Calculated properties

Formula & Space group & Method & Result \\
\hline
PtAlNbO6 & Pnc2 & r2SCAN meta-GGA & net magnetization 0.00 μB/atom \\
triclinic Ni$_{2}$FeF$_{7}$ & P$\bar{1}$ & r2SCAN+U & largest atomic magnetic moment 4.08 μ_B; saturation magnetization 0.08 T; magnetic energy difference ΔE = E$_{other}$ − E$_{FM}$ (lowest-energy other order) -52 meV per magnetic atom \\